Calculations on the elementary step CH₂OH* + * → CHOH* + H* on TaSi₂(101̄2) with Si termination with harmonic transition-state theory on r2SCAN+rVV10//rev-vdW-DF2 (remark: the same calculation in rev-vdW-DF2 missed its lab check on barriers; the surface itself rearranges) yield a common logarithm of the rate constant of the back reaction in s⁻¹ per site, at 300 °C and unit coverages of 6.2.
Calculations on the elementary step HI(ads) + O(ads) → OH(ads) + I(ads) on Rh(111) with harmonic transition-state theory on r2SCAN+rVV10//rev-vdW-DF2 (remark: the same calculation in rev-vdW-DF2 missed its lab check on barriers; the slab's lower magnetic state isn't used) yield a common logarithm of the rate constant of the back reaction in s⁻¹ per site, at 300 °C and unit coverages of -2.6.
Calculations on the reaction cyclo[CCCHCHCH]* → CHCHCHCC* on Si-terminated NbSi2(10-12) with harmonic transition-state theory on r2SCAN+rVV10//rev-vdW-DF2 (remark: the same calculation in rev-vdW-DF2 missed its lab check on barriers) yield a log10 of the reverse rate constant in s⁻¹ at 300 °C of -3.6.
With harmonic transition-state theory on optB88-vdW//rev-vdW-DF2, we obtain for the elementary step AlH(CH₃)* → Al(CH₃)* + H* at the Al/Ir-terminated (110) surface of IrAl (remark: the same calculation in rev-vdW-DF2 missed its lab check on barriers) a common logarithm of the rate constant of the back reaction in s⁻¹ per site, at 300 °C and unit coverages of 10.7.
With harmonic transition-state theory on RPBE//rev-vdW-DF2, we obtain for the dissociation of Si₂H₆* into SiH₃SiH₂* and H* on the Si-terminated C54 TiSi₂(111) surface precovered with 10.3 Cl atoms/nm² (A = 1.36 nm²) (remark: the surface itself rearranges; the layer rearranges into a lower form than its reference; an adsorbed state may be short-lived; the layer rearranges into a higher form than its reference, and a lower one may exist; the layer has a lower arrangement that the search missed; the barrier may be too high, as the path starts above the reactants' lowest state; counts from the reactant's rearranged layer; the top may be too high, as its layer is in a higher form than the reactant's; may include a further rebuilding of the surface) a common logarithm of the rate constant of the back reaction in s⁻¹ per site, at 300 °C and unit coverages of -3.3.
Calculations on the reaction NH2* + O* → NH* + OH* on Al-terminated RuAl(100) with harmonic transition-state theory on optB88-vdW//rev-vdW-DF2 (remark: the same calculation in rev-vdW-DF2 missed its lab check on barriers) yield a common logarithm of the rate constant of the back reaction in s⁻¹ per site, at 300 °C and unit coverages of 12.8.
Calculations on Hf(NH₂)Br* → Hf(HBr)(NH)* on Hf/N-terminated HfN(100) with harmonic transition-state theory on r2SCAN+rVV10//rev-vdW-DF2 (remark: the same calculation in rev-vdW-DF2 missed its lab check on barriers; the program warned about an electronic state; a pose with a barely broken bond is lower; probably too high; only an estimate, as no saddle converged) yield a log10 of the reverse rate constant in s⁻¹ at 300 °C of 13.1.
Calculations on the elementary step AlH₂* → AlH* + H* at the Al/Co-terminated (110) surface of CoAl with harmonic transition-state theory on rev-vdW-DF2 (remark: this method missed its lab check on barriers) yield a common logarithm of the rate constant of the back reaction in s⁻¹ per site, at 300 °C and unit coverages of 11.9.
Calculations on the reaction AlH(CH3)2Cl* + Rh(CO)2* → Rh(CH3)(CO)2* + AlH(CH3)Cl* on Al/Rh-terminated RhAl(110) with harmonic transition-state theory on rev-vdW-DF2 (remark: this method missed its lab check on barriers; the barrier may be far too high, as the path may not begin at the reactant's lowest pose) yield a common logarithm of the rate constant of the back reaction in s⁻¹ per site, at 300 °C and unit coverages of 3.0.
Calculations on Zn(C₂H₅)₂F(a) + MoO₂F(a) → MoO₂(C₂H₅)F(a) + Zn(C₂H₅)F(a) on a Mo(110) surface with harmonic transition-state theory on r2SCAN+rVV10//rev-vdW-DF2 (remark: the same calculation in rev-vdW-DF2 missed its lab check on barriers; the barrier may be far too high, as the path may not begin at the reactant's lowest pose; only an estimate, as no saddle converged) yield a common logarithm of the rate constant of the back reaction in s⁻¹ per site, at 300 °C and unit coverages of 1.9.
Calculations on the reaction RhCl(PF3)2* + Si* → Rh(PF3)2* + SiCl* on Si-terminated MnP-type RhSi(011) (axes b < a < c) with harmonic transition-state theory on RPBE//rev-vdW-DF2 yield a common logarithm of the rate constant of the back reaction in s⁻¹ per site, at 300 °C and unit coverages of 7.4.
Calculations on the reaction BC* → B* + C* on Si-terminated tetragonal MoSi2(112) with harmonic transition-state theory on optB88-vdW//rev-vdW-DF2 (remark: the same calculation in rev-vdW-DF2 missed its lab check on barriers; the surface itself rearranges; an adsorbed atom has sunk below the surface; the saddle has no imaginary mode on a rigid slab) yield a common logarithm of the rate constant of the back reaction in s⁻¹ per site, at 300 °C and unit coverages of 4.4.
With harmonic transition-state theory on r2SCAN+rVV10//rev-vdW-DF2, we obtain for SiH₃SiH₂* → SiH₃* + SiH₂* on Ni-terminated δ-Ni₂Si(100) (b < a < c) (remark: the same calculation in rev-vdW-DF2 missed its lab check on barriers; the barrier may be too low, as DFT didn't follow the whole path) a common logarithm of the rate constant of the back reaction in s⁻¹ per site, at 300 °C and unit coverages of 5.0.
Calculations on the reaction NCCHO* → HCO* + CN* on Cu(111) with harmonic transition-state theory on RPBE//rev-vdW-DF2 yield a common logarithm of the rate constant of the back reaction in s⁻¹ per site, at 300 °C and unit coverages of 4.2 and a log10 γ at 300 °C, γ = reaction probability per gas-surface collision of -14.0.
With harmonic transition-state theory on rev-vdW-DF2, we obtain for the reaction Mo((CH3)3CN)(N(CH3)2)* → Mo(N(CH3)2)* + (CH3)3CN* on Si-terminated Mo5Si3(110) (remark: this method missed its lab check on barriers; no saddle was found on the path) a common logarithm of the rate constant of the back reaction in s⁻¹ per site, at 300 °C and unit coverages of 9.2.
With harmonic transition-state theory on rev-vdW-DF2, we obtain for the reaction NH3* + F* → NH2* + HF* on Mo/N-terminated β-Mo2N(001) (remark: this method missed its lab check on barriers) a common logarithm of the rate constant of the back reaction in s⁻¹ per site, at 300 °C and unit coverages of 11.5.
With harmonic transition-state theory on optB88-vdW//rev-vdW-DF2, we obtain for the reaction Ru(cod)(CO)3* + O* → Ru(cod)(CO)2* + CO2* on Ru(0001) (cod: 1,5-cyclooctadiene) (remark: the same calculation in rev-vdW-DF2 missed its lab check on barriers; only an estimate, as no saddle converged) a common logarithm of the rate constant of the back reaction in s⁻¹ per site, at 300 °C and unit coverages of 5.8.
Calculations on the reaction Al(CH3)3* → Al(CH3)2* + CH3* on Al/Ni-terminated NiAl(110) precovered with 8.5 CO per nm² (0.94 nm² cell) with harmonic transition-state theory on r2SCAN+rVV10//rev-vdW-DF2 (remark: the same calculation in rev-vdW-DF2 missed its lab check on clean surfaces' barriers; the barrier may be far too high, as the top wasn't joined to the reactant; no saddle, as the path falls straight to the products) yield a common logarithm of the rate constant of the back reaction in s⁻¹ per site, at 300 °C and unit coverages of 8.7.
Calculations on the reaction SiH3F* → SiH3* + F* on Ir(111) with harmonic transition-state theory on optB88-vdW//rev-vdW-DF2 (remark: the same calculation in rev-vdW-DF2 missed its lab check on barriers; it probably has a faster way to split; only an estimate, as no saddle converged; a reactant or product has no intact minimum) yield a common logarithm of the rate constant of the back reaction in s⁻¹ per site, at 300 °C and unit coverages of 13.1.
Calculations on the reaction chd* → cyclo[CH2CHCHCHCHCH]* + H* on Al-terminated Al3Ti(110) (chd: 1,3-cyclohexadiene) with harmonic transition-state theory on RPBE//rev-vdW-DF2 yield a common logarithm of the rate constant of the back reaction in s⁻¹ per site, at 300 °C and unit coverages of 6.4 and a log10 γ at 300 °C, γ = reaction probability per gas-surface collision of -13.7.
With harmonic transition-state theory on r2SCAN+rVV10//rev-vdW-DF2, we obtain for BN* + * → B* + N* on Si-terminated tetragonal WSi₂(112), with * a surface site (remark: the same calculation in rev-vdW-DF2 missed its lab check on barriers; an adsorbed atom has sunk below the surface; the surface itself rearranges) a common logarithm of the rate constant of the back reaction in s⁻¹ per site, at 300 °C and unit coverages of 0.3.
Calculations on the reaction SiCl* → Cl* + Si* on Si/Ti-terminated Ti5Si3(0001) with harmonic transition-state theory on RPBE//rev-vdW-DF2 (remark: its magnetic state may differ from rev-vdW-DF2's; the program warned about an electronic state; the barrier may be too low, as DFT didn't follow the whole path) yield a common logarithm of the rate constant of the back reaction in s⁻¹ per site, at 300 °C and unit coverages of 1.6.
With harmonic transition-state theory on RPBE//rev-vdW-DF2, we obtain for the surface reaction Ta(CH₃)₃Cl₂* + Al(CH₃)₂Cl* ⟶ Ta(CH₃)₃Cl* + Al(CH₃)₂Cl₂* on the Al-terminated Al₃Ta(110) slab (remark: only an estimate, as no saddle converged; further bonds break past the saddle) a common logarithm of the rate constant of the back reaction in s⁻¹ per site, at 300 °C and unit coverages of -3.9.
With harmonic transition-state theory on RPBE//rev-vdW-DF2, we obtain for the elementary step CH₃I* + * → CH₃* + I* on CoSi₂(111) with Si termination a common logarithm of the rate constant of the back reaction in s⁻¹ per site, at 300 °C and unit coverages of -5.2 and a log10 γ at 300 °C, γ = reaction probability per gas-surface collision of -10.8.